DFT results

A (110)-oriented surface of pyrochlore Ca2Ru2O7 was studied in DFT-r2SCAN, where its adsorption energy of whole H2 in r2SCAN equals -0.22 eV. Within DFT-r2SCAN, a (21-34)-oriented surface of In3CrO6 (space group R-3, rhombohedral) is found to have an adsorption energy of whole H2 in r2SCAN of -0.17 eV.